MACE-MPA-0 (machine-learned potential) gives PtNi2Cu3 (space group P-6m2) an elastic constant C44 of 43.92 GPa, a Poisson's ratio (Hill average) of 0.333, a longitudinal speed of sound in a polycrystal of 4.647 km/s, a transverse speed of sound in a polycrystal of 2.327 km/s and an elastic Debye temperature of 334.7 K.

PET-OMAD-S (machine-learned potential) gives CuPd2 (space group I4/mmm) an elastic constant C44 of 89.12 GPa, a Poisson's ratio (Hill average) of 0.370, a longitudinal speed of sound in a polycrystal of 4.666 km/s, a transverse speed of sound in a polycrystal of 2.118 km/s and an elastic Debye temperature of 298.5 K.

HSE06 hybrid DFT gives Ni2AuSn (space group Fm-3m) an elastic constant C44 of 67.75 GPa and a Poisson's ratio (Hill average) of 0.407.

Stillinger-Weber (force field) gives Hg4ZnSeTe4 (space group R3m) an elastic constant C44 of 13.77 GPa, a Poisson's ratio (Hill average) of 0.344, a longitudinal speed of sound in a polycrystal of 2.969 km/s, a transverse speed of sound in a polycrystal of 1.448 km/s and an elastic Debye temperature of 153.4 K.

MACE-MPA-0 (machine-learned potential) predicts that TiPd2Zn (space group I4/mmm) has an elastic constant C44 of 75.25 GPa, a highest zone-centre vibration of the computed cell of 217.1 cm⁻¹ and a Poisson's ratio (Hill average) of 0.334.

PET-OMat-S (machine-learned potential) predicts that HfTi2C2N (space group P3m1) has an elastic constant C44 of 174.3 GPa, a Poisson's ratio (Hill average) of 0.221, a longitudinal speed of sound in a polycrystal of 7.686 km/s, a transverse speed of sound in a polycrystal of 4.600 km/s and an elastic Debye temperature of 685.5 K.

SevenNet-0+D3(BJ) (machine-learned potential) predicts that In7PAs6 (space group R3m) has an elastic constant C44 of 17.84 GPa, a Poisson's ratio (Hill average) of 0.332, a Vickers hardness (empirical estimate) of 2.985 GPa, a longitudinal speed of sound in a polycrystal of 3.799 km/s, a transverse speed of sound in a polycrystal of 1.904 km/s and an elastic Debye temperature of 209.6 K.

MACE-MPA-0 (machine-learned potential) gives YNiCu (space group P-6m2) an elastic constant C44 of 34.46 GPa, a Poisson's ratio (Hill average) of 0.353, a longitudinal speed of sound in a polycrystal of 4.289 km/s, a transverse speed of sound in a polycrystal of 2.042 km/s and an elastic Debye temperature of 260.8 K.

optPBE-vdW predicts that Hg3Se2Te (space group P3m1) has an elastic constant C44 of 9.29 GPa, a Poisson's ratio (Hill average) of 0.371, a longitudinal speed of sound in a polycrystal of 2.660 km/s, a transverse speed of sound in a polycrystal of 1.204 km/s and an elastic Debye temperature of 125.6 K.

GGA-PBEsol gives Sn7STe6 (space group R-3m) an elastic constant C44 of 50.00 GPa, a Poisson's ratio (Hill average) of 0.248, a longitudinal speed of sound in a polycrystal of 3.682 km/s, a transverse speed of sound in a polycrystal of 2.132 km/s and an elastic Debye temperature of 227.0 K.

PET-OMAD-S (machine-learned potential) predicts that TaSiC2 (space group P63mc) has an elastic constant C44 of 59.87 GPa, a Poisson's ratio (Hill average) of 0.299, a longitudinal speed of sound in a polycrystal of 6.391 km/s, a transverse speed of sound in a polycrystal of 3.420 km/s and an elastic Debye temperature of 493.7 K.

PET-OMat-S+D3(BJ) (machine-learned potential) predicts that Cs2SiCl5Br (space group I4mm) has an elastic constant C44 of 7.66 GPa, a Poisson's ratio (Hill average) of 0.289, a longitudinal speed of sound in a polycrystal of 2.491 km/s, a transverse speed of sound in a polycrystal of 1.357 km/s and an elastic Debye temperature of 144.4 K.

PET-OMAD-S (machine-learned potential) gives Ga2AlBAs4 (space group R3m) an elastic constant C44 of 37.68 GPa, a Poisson's ratio (Hill average) of 0.263, a Vickers hardness (empirical estimate) of 6.418 GPa, a longitudinal speed of sound in a polycrystal of 5.222 km/s, a transverse speed of sound in a polycrystal of 2.960 km/s and an elastic Debye temperature of 358.6 K.

PET-OMAD-S (machine-learned potential) gives ordered Mg0.8Hg0.2S0.2Te0.8 (space group R3m) an elastic constant C44 of 10.12 GPa, a Poisson's ratio (Hill average) of 0.361, a longitudinal speed of sound in a polycrystal of 3.502 km/s, a transverse speed of sound in a polycrystal of 1.635 km/s and an elastic Debye temperature of 173.9 K.

GGA-PBEsol gives half-Heusler HfRhAs an elastic constant C44 of 73.34 GPa, a Poisson's ratio (Hill average) of 0.339, a longitudinal speed of sound in a polycrystal of 4.766 km/s, a transverse speed of sound in a polycrystal of 2.354 km/s and an elastic Debye temperature of 299.6 K.

GAM gives ZnPbP2 (space group I-42d) an elastic constant C44 of 45.56 GPa, a Poisson's ratio (Hill average) of 0.224, a longitudinal speed of sound in a polycrystal of 4.213 km/s, a transverse speed of sound in a polycrystal of 2.513 km/s and an elastic Debye temperature of 283.9 K.

GGA-PBEsol gives Cs2KRhCl6 (space group Fm-3m) an elastic constant C44 of 6.04 GPa, a Poisson's ratio (Hill average) of 0.294, a longitudinal speed of sound in a polycrystal of 3.140 km/s, a transverse speed of sound in a polycrystal of 1.695 km/s and an elastic Debye temperature of 183.1 K.

HSE06 hybrid DFT predicts that MoFeCoSi (space group F-43m) has an elastic constant C44 of 123.3 GPa, a largest spin moment on one atom of 1.883 μB, a Poisson's ratio (Hill average) of 0.350, a longitudinal speed of sound in a polycrystal of 6.184 km/s, a transverse speed of sound in a polycrystal of 2.969 km/s and an elastic Debye temperature of 433.3 K.

MACE-MPA-0 (machine-learned potential) predicts that BaNiZn (space group P63/mmc) has an elastic constant C44 of 20.32 GPa, a Poisson's ratio (Hill average) of 0.309, a longitudinal speed of sound in a polycrystal of 3.170 km/s, a transverse speed of sound in a polycrystal of 1.667 km/s and an elastic Debye temperature of 189.0 K.

HSE06 hybrid DFT gives MgScIrRh (space group F-43m) an elastic constant C44 of 82.45 GPa, a Poisson's ratio (Hill average) of 0.284, a longitudinal speed of sound in a polycrystal of 5.172 km/s, a transverse speed of sound in a polycrystal of 2.842 km/s and an elastic Debye temperature of 377.7 K.

PET-OMat-S (machine-learned potential) predicts that Ti2Nb2Ru (space group R-3m) has an elastic constant C44 of 56.47 GPa, a highest zone-centre vibration of the computed cell of 246.9 cm⁻¹, a Poisson's ratio (Hill average) of 0.367, a longitudinal speed of sound in a polycrystal of 5.357 km/s, a transverse speed of sound in a polycrystal of 2.457 km/s and an elastic Debye temperature of 322.6 K.

HSE06 hybrid DFT gives ZrIrCuIn (space group F-43m) an elastic constant C44 of 73.77 GPa, a Poisson's ratio (Hill average) of 0.368, a longitudinal speed of sound in a polycrystal of 4.480 km/s, a transverse speed of sound in a polycrystal of 2.045 km/s and an elastic Debye temperature of 267.2 K.

PET-MAD-S 1.6 (machine-learned potential) predicts that NbWMo4 (space group P3m1) has an elastic constant C44 of 89.82 GPa, a Poisson's ratio (Hill average) of 0.294, a longitudinal speed of sound in a polycrystal of 5.067 km/s, a transverse speed of sound in a polycrystal of 2.736 km/s and an elastic Debye temperature of 359.9 K.

PET-OMAD-S (machine-learned potential) gives Sr3BeN2O (space group P4/mmm) an elastic constant C44 of 20.19 GPa, a Poisson's ratio (Hill average) of 0.292, a longitudinal speed of sound in a polycrystal of 5.315 km/s, a transverse speed of sound in a polycrystal of 2.882 km/s and an elastic Debye temperature of 373.7 K.